We ran SevenNet-l3i5 (machine-learned potential) on orthorhombic ordered In0.8Al0.2N (Imm2, No. 44) (+2.4% strain along the [010] axis, no transverse cell relaxation) and found that its ΔE vs. the undeformed cell is 6.226 meV per atom and its uniaxial stress σ (positive in tension) is 5.506 GPa. When fcc Ir (biaxially strained by -0.8% in the (111) plane) is calculated with GGA-PBEsol, the bulk resistivity × MFP, basal plane is 3.696 10⁻¹⁶ Ω m², the (ρλ)_c is 3.604 10⁻¹⁶ Ω m², the ΔE vs. the undeformed cell is 4.767 meV per atom and the mean in-plane stress (negative in compression) is -7.010 GPa. When rhombohedral TlBiF4 (thallium bismuth fluoride) (R-3m, No. 166) is calculated with GGA-PBEsol, the softest optical mode frequency at q = 0 (negative if unstable) is 34.30 cm^-1, the average high-frequency dielectric constant is 3.378, the long-wavelength refractive index n∞ averaged over polarisation directions is 1.838 and the birefringence Δn (ne − no) is 0.008. When MgY2ZrN4 (I-42m) is calculated with PBE0, the elastic stiffness coefficient c33 is 147.4 GPa, the elastic stiffness coefficient c44 is 61.91 GPa, the Poisson's ratio (Voigt–Reuss–Hill average) is 0.349, the polycrystalline longitudinal elastic wave velocity vl is 6.261 km s⁻¹, the transverse acoustic velocity vT in polycrystalline form is 3.011 km s⁻¹ and the Debye temperature from elastic constants is 398.2 K. When rhombohedral Ti4CN3 (R-3m, No. 166) is calculated with GGA-PBEsol, the cell volume per atom is 9.4 Å3/atom. When tetragonal intermetallic TiV2Mn3 (P4/mmm, No. 123) (constrained to the TiNb2Mn3 lattice) is calculated with PET-OMat-S (machine-learned potential) (remark: without LO-TO splitting), the highest optical phonon frequency at Γ is 286 cm^-1. We ran r²SCAN+SOC on NbSiC2 (R3m) and found that its density of states within about 0.2 eV of the Fermi energy is 0.444 states/eV per atom and its Fermi velocity averaged over the Fermi surface is 3.360 10⁵ m/s. We ran PET-OMat-S (machine-learned potential) on tetragonal ScAsS (P4/nmm, No. 129) (remark: without LO-TO splitting) and found that its highest optical phonon frequency at Γ is 268 cm^-1. We ran AM05+U+SOC on cubic Cs2AgPbF6 (cesium silver lead fluoride) (Fm-3m, No. 225) and found that its density of states within about 0.2 eV of the Fermi energy is 0.153 states/eV per atom. We ran mBEEF on monoclinic Mg3La3AlGa2Si3 (C2, No. 5) and found that its calculated band gap is 0.00 eV. When hexagonal intermetallic Sc3IrGa2Al3 (P-62m, No. 189) is calculated with PET-OMat-S (machine-learned potential), the cell volume per atom is 17.8 Å3/atom. When monoclinic TaNbW2C2 (tantalum niobium tungsten carbide) (Pm, No. 6) is calculated with SG4, the density of states within about 0.4 eV of the Fermi energy is 0.380 states/eV per atom. When rhombohedral MgCdSeTe (R3m, No. 160) (at p = 4 GPa) is calculated with r²SCANh, the calculated min. direct gap is 2.165 eV. We ran mBJ on tetragonal SrCaWMoO8 (I-4, No. 82) (remark: doubtful) and found that its electron band mass is 5.52 m0. When trigonal KMgSbCl6 (P312, No. 149) is calculated with LMBJ, the calculated band gap is 4.15 eV. We ran r²SCAN on tetragonal Na2MgSnSe4 (sodium magnesium tin selenide) (I-4, No. 82) (at p = 1 GPa) and found that its ε(0) is 8.2. We ran N12 on tetragonal Na2MgSiSe4 (I-42m, No. 121) and found that its directionally averaged hole effective mass (harmonic mean) is 0.877 m0, its Hill-averaged shear modulus GH is 13.93 GPa, its Hill-averaged Young's modulus is 36.01 GPa, its elastic stiffness coefficient c11 is 38.45 GPa and its elastic stiffness coefficient c12 is 24.43 GPa. We ran DFT-LDA on rhombohedral Ca2In4S7O (R3m, No. 160) (remark: doubtful: it includes the strain energy of another functional's geometry) and found that its formation energy per atom is -1.20 eV per atom. When GeGa2O4 (Ama2) (+1% biaxial strain in the (010) plane) is calculated with GGA-PBEsol, the ΔE vs. the undeformed cell is 1.213 meV per atom and the mean in-plane stress (negative in compression) is 1.329 GPa. When cubic MnNi3S4 (manganese nickel sulfide) (P-43m, No. 215) (biaxially strained by -2.25% in the (110) plane) is calculated with r²SCAN, the D_calc is 4.594 g/cm3, the mean NN distance is 2.152 Å, the shortest Mn–neighbor distance in the first coordination shell is 2.139 Å, the distance from Mn to its farthest first-shell neighbor is 2.142 Å and the out-of-plane strain ε⊥ for the (110) orientation is 2.037 %. We ran PET-MAD-S 1.6 (machine-learned potential) on orthorhombic MoP (molybdenum phosphide) (Cmcm, No. 63) and found that its softest optical mode frequency at q = 0 (negative if unstable) is 75.02 cm^-1. When trigonal Ga2Al2N3As (P3m1, No. 156) is calculated with rMS-RPBEl, the density of states within about 0.2 eV of the Fermi energy is 0.123 states/eV per atom. We ran SevenNet-l3i5 (machine-learned potential) on scheelite HfGeO4 (biaxially strained by +1.2% in the (001) plane) and found that its ΔE vs. the undeformed cell is 4.040 meV per atom and its mean in-plane stress (negative in compression) is 5.047 GPa. When In2Ga2AlP5 (R3m) is calculated with DFT-LDA, the cell volume per atom is 21.8 Å3/atom. When RuCoPbO6 (P312) (at 4 GPa) is calculated with GGA-PBEsol (remark: doubtful; without LO-TO splitting), the highest optical phonon frequency at Γ is 665 cm^-1. We ran PET-OMat-S (machine-learned potential) on cubic intermetallic Co2ZnSn (Fm-3m, No. 225) (+2.4% (110) biaxial strain, out-of-plane dimension fixed) and found that its ΔE vs. the undeformed cell is 14.72 meV per atom and its mean in-plane stress (negative in compression) is 6.756 GPa. We ran r²SCAN on orthorhombic intermetallic Mo3In (Cmmm, No. 65) and found that its density of states within about 0.2 eV of the Fermi energy is 0.610 states/eV per atom, its Fermi velocity averaged over the Fermi surface is 5.036 10⁵ m/s, its direction-averaged Drude plasma frequency is 5.521 eV and its direction-averaged ρλ is 9.604 10⁻¹⁶ Ω m². We ran PET-OMAD-S (machine-learned potential) on orthorhombic intermetallic Ta3NbRh4In2 (Amm2, No. 38) and found that its softest optical mode frequency at q = 0 (negative if unstable) is 93.21 cm^-1. When CsBr (CsCl structure, Pm-3m) is measured, the bulk modulus is 15.9 GPa (298 K, adiabatic). When hexagonal CsBr (cesium bromide) (P6_3/mmc, No. 194) (starting from the P63/mmc structure) is calculated with GGA-PBEsol, the bulk modulus B0 is 12 GPa. When rhombohedral intermetallic Sr2PdPt (R3m, No. 160) is calculated with PET-MAD-S 1.6 (machine-learned potential), the elastic stiffness coefficient c44 is 8.46 GPa, the Poisson's ratio (Voigt–Reuss–Hill average) is 0.322, the polycrystalline longitudinal elastic wave velocity vl is 2.851 km s⁻¹, the transverse acoustic velocity vT in polycrystalline form is 1.460 km s⁻¹ and the Debye temperature from elastic constants is 150.5 K. When orthorhombic CaYCuSe3 (calcium yttrium copper selenide) (Cmcm, No. 63) is calculated with PET-OMat-S (machine-learned potential), the cell volume per atom is 23.4 Å3/atom. When BaScAgTe3 (Cmcm) is calculated with GGA-PBEsol, the bulk modulus B0 is 43 GPa.